- AgCuO in Cmme: HSE06 (remark: doubtful: the step to a band edge, which was taken from another method's bands, may not hold here) calculated band gap 1.57 eV
- CdSn₂ZnO₄ in Pmm2: PBE+D3(BJ) (remark: doubtful) hole mass (harmonic mean over directions) 1.485 m_e